First-principles data

| formula | space group | case | experimental value | method | remark | result |
|---|---|---|---|---|---|---|
| gaseous TaF5(py) | - | name: pentafluoro(pyridine)tantalum | - | ωB97M-V//ωB97X-D3(BJ) | - | ΔE_relax (cation, neutral geometry → cation geometry) -0.35 eV; change in anion energy upon geometry optimization from the neutral structure -0.51 eV |
| gas-phase reaction Cu(dmap)2 + H → Cu(CH₃N(CH₂)CH₂CH(CH₃)O)(dmap) + H₂ | - | dmap: 1-dimethylamino-2-propoxide | - | transition-state theory with Eckart tunneling on ωB97M-V//ωB97X-D3(BJ) | not checked against measurements; spin-contaminated | log10 of the reaction efficiency k/k_coll at 100 °C in the high-pressure limit -7.5; log10 of the reaction efficiency k/k_coll at 200 °C in the high-pressure limit -6.5; log10 of the reaction efficiency k/k_coll at 300 °C in the high-pressure limit -5.8; log10 of the reaction efficiency k/k_coll at 400 °C in the high-pressure limit -5.3 |
| wurtzite GaN | P63mc | Ca on Ga's site next to a vacancy of N, net spin 1 μB at charge +1 and 0 μB at charge 0 | - | DD-r2SCAN | - | (+/0) donor level above the valence band 1.21 eV; (+/0) donor level below the conduction band 2.48 eV |
| a 5-layer stack of WSe2 in AbA CaC AcA CbC BcB stacking | - | sites lettered from the bottom, anions in capitals | - | optB86b-vdW | not checked against measurements | lattice constant (fixed at the monolayer value) 3.297 Å; interlayer binding energy per unit area per interface 25.13 meV/Å^2; Δφ (electrostatic potential in vacuum, above minus below) -0.1 mV; OOP 2D polarization (positive when pointing up) -0.001 pC/m |
| β-Si₃N₄(0001) with surface densities of 6.0 nm⁻² for NH₂ and 6.0 nm⁻² for NH | - | band of the antisymmetric N-H stretch of weakly hydrogen-bonded NH2 bonded to Si (2 modes per cell) at the reacting site before the step N-H* + SiMe3Cl → N-SiMe3* + HCl, 1.5 nm² cell | - | rev-vdW-DF2 | not checked against measurements | per-cell infrared absorption intensity for light polarized normal to the surface 7.2 km/mol |
| bare ruthenium(0001) versus amorphous SiO₂, OH coverage 4.1 nm⁻² | - | initial uptake of (1-ethyl-1,4-cyclohexadiene)(ethylbenzene)ruthenium after the inhibitor bis(dimethylamino)dimethylsilane (100 Pa; a full layer wherever it stays), precursor at 10 Pa | - | transition-state theory on optB88-vdW//r2SCAN+rVV10 (no better than guessing on published processes) | r2SCAN+rVV10 missed its lab check on sticking probabilities; first steps on ideal surfaces, not a film's selectivity; one patch of a glass that a learned potential made; the reference surface relaxed to a lower form; the slab has a lower form; this approach missed its lab check on selectivity; uptake on Ru(0001) is rough; uptake on SiO2 is rough | decadic logarithm of the uptake rate ratio r(Ru(0001))/r(SiO₂) at 150 °C 0.8; decadic logarithm of the uptake rate ratio r(Ru(0001))/r(SiO₂) at 250 °C 1.0; decadic logarithm of the uptake rate ratio r(Ru(0001))/r(SiO₂) at 350 °C 1.1 |
| InGaZnO₄ (amorphous, low density, 4.75 g/cm³) | - | Ga atom (neighbours O at 1.82, 1.83 and 1.90 Å; nearest metal In at 2.99 Å; 1.85 Å from the defect) at an O vacancy (charge +1; the missing O was bonded to 1 In and 1 Ga; nearest metals Ga at 1.9 Å, In at 1.9 Å, In at 3.2 Å, Zn at 3.5 Å and Zn at 3.9 Å) | - | LAK on r2SCAN geometries | not checked against measurements; a learned potential made the glass; the isotropic part lacks core polarization; this form is never the stable one in HSE06 | Ga-69 isotropic HFCC 983 MHz; principal hyperfine parameter A_ii(⁶⁹Ga), smallest by absolute value 927 MHz; intermediate-magnitude ⁶⁹Ga A-tensor principal component 929 MHz; ⁶⁹Ga hyperfine principal value (largest in magnitude) 1093 MHz |
| CH₃CH₂CH₂(ads) → CH₃CHCH₂(ads) + H(ads) on Si-terminated PtSi(011) (axes b < a < c) | - | - | - | RPBE//rev-vdW-DF2 | not checked against measurements | energy change of the surface reaction, each species adsorbed on its own -0.08 eV |
| Si(100)-(2×1):H with one H bonded to each Si of every dimer | - | band of the symmetric C-H stretch of CH3 bonded to C (one mode per cell) at the reacting site after the step Si-H* + Hf(NEtMe)4 → Si-NEtMe* + HfH(NEtMe)3, 1.2 nm² cell | - | r2SCAN+rVV10 | not checked against measurements; this method's intensities are noisy on Si and Ge, and weak ones by twofold or more; the product may have lower forms | per-cell infrared absorption intensity for light polarized normal to the surface 7.5 km/mol |
| bare CoSi2(111), ending in a Si-Co-Si trilayer | - | F atom (in FS; bonded to S) of reacted SF4 (split into FS (on Co and Si) and 3 × F (on Si)), coverage 0.91 per nm² | - | r2SCAN+rVV10 | other products may be lower | F–S bond length 1.65 Å; z coordinate relative to the highest non-hydrogen atom of the slab without adsorbate 2.3 Å |
| the gas-phase dissociative electron attachment e⁻ + PH2(NHtBu) → PH2 + NHtBu⁻ | - | - | - | PBE0-D3(BJ)//ωB97X-D3(BJ) | not checked against measurements | thermodynamic threshold energy at 0 K 2.34 eV |
| antiperovskite PbSc₃B | - | r2SCAN structure | - | r2SCAN | - | ballistic-limit conductance per cross-sectional area, current crossing the (001) plane 0.107 ×10¹⁵ S/m²; ballistic-limit conductance per cross-sectional area, current crossing the (110) plane 0.106 ×10¹⁵ S/m²; ballistic-limit conductance per cross-sectional area, current crossing the (111) plane 0.109 ×10¹⁵ S/m² |
| NH₂-covered α-cristobalite SiO₂(101) (4.9 groups per 100 Å²) | - | reaction N-H* + Sn(NMe2)4 → N-Sn(NMe2)3* + HNMe2 (first ligand exchange), 1.63 nm² cell | - | HSE06-D3(BJ)//r2SCAN+rVV10 | r2SCAN+rVV10 missed its lab check on barriers; the surface is metastable, as it has a lower form | ΔE‡ (from the adsorbed state) 0.73 eV; relative energy of the transition state (zero = separated reactants) -0.21 eV; reverse activation energy from the adsorbed products 0.50 eV; overall reaction barrier, maximum energy rise from any state to a subsequent state, including product desorption 0.73 eV |
| interstitial F in amorphous In-Ga-Zn oxide (In:Ga:Zn = 5:1:3) | - | at a site where it rests at charge -1 as a fluoride ion, with F bonded to In at 2.23 Å, Zn at 2.24 Å, In at 2.26 Å, Fermi level at the conduction band minimum, against ½F2 | - | HSE06 (relaxed in HSE06) | a learned potential made the glass; not checked against measurements; one site in one model | energy of formation for charge state -1 -2.86 eV |
| the reaction 3 Ir(acac)3(g) + 10 SiH3Cl(g) → Ir3Si5(s) + 9/2 CH3CHCH2(g) + 5 SiCl2(g) + 9 CH2CO(g) + 9/2 C2H4(g) + 9/2 CO2(g) + 15 H2(g) | - | acac: acetylacetonate | - | r2SCAN+rVV10//rev-vdW-DF2 | this method missed its lab check, putting depositions too far uphill | ΔE_rxn (electronic) 19.30 eV; reaction Gibbs energy at 200 °C with all gaseous species at partial pressures of 1 bar -4.38 eV; reaction Gibbs energy at 300 °C with all gaseous species at partial pressures of 1 bar -8.77 eV; reaction Gibbs energy at 400 °C with all gaseous species at partial pressures of 1 bar -13.15 eV |
| intermetallic Al₃Zr | I4/mmm | zirconium vacancy, D023 structure | - | PBEsol | the same calculation in r2SCAN missed its lab check on diffusion in compounds | effective E_f of the defect in stoichiometric material at 300 °C 1.58 eV |
| 4H-SiC(0001), with one H on each top Si atom, after adsorbing 24.4 O per nm² | - | removal of one surface atom as SiO(g), 0.98 nm² cell | - | rev-vdW-DF2//r2SCAN+rVV10 | not checked against measurements; a rebuilt layer, which a real surface needn't reach; an upper bound; on the hexagonally stacked one of this polytype's two terraces | energy cost of removal at the easiest site found, with any ligands abstracted from the surface 7.96 eV |
| splitting of a C6 chain into 2 CCC units (all species adsorbed) on the silicon-terminated (110) face of Mo₃Si | - | chain-C6: a chain of bare carbon atoms | - | RPBE//rev-vdW-DF2 | not checked against measurements | energy change of the surface reaction, each species adsorbed on its own 0.71 eV |
| non-crystalline In–Ga–Zn oxide with [In]:[Ga]:[Zn] = 3:1:2 | - | Zn atom (bonded to 4 O; 3.45 Å from the defect) at interstitial H (charge -1; as a hydroxyl; nearest metals Zn at 2.2 Å, In at 2.5 Å, In at 2.7 Å, Ga at 3.3 Å and Ga at 3.3 Å) | - | r2SCAN | not checked against measurements; a learned potential made the glass; the structure isn't a minimum in HSE06; it may ionize in a larger cell; metals trap two of the electrons, and in HSE06 such forms are almost never as stable as charge +1; includes a lasting rearrangement of the glass; without the cell's charged background, about 0.2 eV higher per unit of positive charge; with the core hole its sign may differ | initial-state ΔBE(Zn 1s) vs. the Zn mean in the defect-free film 0.47 eV; Zn 1s binding energy shift in the initial-state approximation, relative to the same atom without the defect 0.67 eV |
| hydrogen interstitial defect in a-In-Zn-O, In/Zn = 1/2 | - | 156-atom sample no. 2 | - | HSE06 (relaxed in HSE06) | a learned potential made the glass; not checked against measurements; the RPA puts such levels lower in energy; corrected for the glass's own relaxation | energy below the CB edge at which the formation energies of the most stable +1 site and the most stable -1 site cross (hydride only for charge -1) -1.18 eV; (+1/-1) charge transition level below the conduction band minimum, between the most stable site of each charge state -0.78 eV |
| YNi2Ge2 | I4/mmm | - | a = 4.042, c = 9.776 Å (ThCr2Si2 type) | RPBE | - | unit-cell parameter a 4.1058 Å; c lattice constant 9.9174 Å |
| anti-rutile Ti₂N | - | r2SCAN structure | - | PBEsol | - | product of bulk resistivity and electron mean free path for current along a, with constant mean free path 19.4 ×10⁻¹⁶ Ω m²; product of bulk resistivity and electron mean free path for current along c, with constant mean free path 7.54 ×10⁻¹⁶ Ω m²; ρλ (constant λ, from direction-averaged σ) 12.7 ×10⁻¹⁶ Ω m² |
| gas-phase dissociative electron attachment e⁻ + BMe2(NHtBu) → BMe2⁻ + NHtBu | - | - | - | PBE0-D3(BJ)//ωB97X-D3(BJ) | not checked against measurements | thermodynamic threshold energy at 0 K 5.44 eV |
| oxygen vacancy near the interface between a HfO₂/SiO₂ stack and Si₀.₇₅Ge₀.₂₅(001) strained to the silicon lattice | - | 0.3 Å into the Si0.75Ge0.25 from interface 1, the upper (001) face of Si0.75Ge0.25 against SiO2, total charge 0, reaction: Si-Si + H2O → Si-OH + H-Si | - | HISS + transition-state theory with a kT/h prefactor | one path at one site in one model; not checked against measurements | log10 of the forward rate constant (s⁻¹) from the ZPE-corrected barrier at 125 °C -29.5; log10 of the forward rate constant (s⁻¹) from the ZPE-corrected barrier at 400 °C -11.9; log10(k_reverse [s⁻¹]) at 125 °C, incl. ZPE -10.4; log10(k_reverse [s⁻¹]) at 400 °C, incl. ZPE -0.7 |